First-principles data

crystal	space group	system	method	remark	result	measured
cubic SrTiO3	Pm-3m	+0.75% biaxial strain in the (001) plane	GW (G0W0 from PBE)	-	theoretical E_g 3.25 eV	unstrained SrTiO3 (Pm-3m): band gap = 3.2 eV (bulk)
Na2MgZnAs2	P-4m2	-	LDA	-	bulk modulus B_0 43 GPa	-
hexagonal N2 Ti1 W1	P-6m2	(0001) in-plane biaxial strain of +2%	PBE	-	average v_F 2.619 10⁵ m/s; strain energy per atom 16.59 meV per atom; mean in-plane normal stress in the tension-positive convention 12.95 GPa	-
cubic cesium lead trifluoride	-	-	LDA	without LO-TO splitting	ω_max(Γ) 245 cm⁻¹	-
monoclinic Al8 As5 Sb3	Cm	-	r2SCAN	-	hole effective mass (harmonic mean over directions) 0.239 mₑ	-
monoclinic F2 Fe2 K2 O3	C2/m	-	PBE+U	-	ΔE_f -2.18 eV per atom	-
trigonal Al2 C4 W3 Zr3	P3m1	-	PET-OMat-S (machine-learned potential)	-	ΔE_f -0.45 eV per atom	-
rhombohedral Al2 La1 Lu1 O6	R32	-	PBEsol	-	hole effective mass (harmonic mean over directions) 0.931 mₑ	-